HSE06 ΔSCF on r²SCAN+rVV10 geometries gives a surface O atom (bonded to 2 Si, and to Mg of the adsorbate; 1.7 Å below the adsorbate-free surface's top heavy atom) beside the adsorbed product of the step O-Mg(C5H5)* + H2O → O-Mg(OH)* + CpH (earlier: MgCp2 binds at O-H and loses Cp as CpH) on OH-terminated α-cristobalite SiO2(101) bearing 4.9 single Si–OH groups per square nanometer (adsorbate coverage of 0.61 per nm²) (remark: its lab check passed, but had no case like this; the product may have lower forms) a core-level O 1s binding energy (from the vacuum level of the adsorbate-free surface, calibrated to one measured line) of 538.78 eV and a core-level O 1s binding-energy shift (relative to the substrate's own line) of 0.83 eV.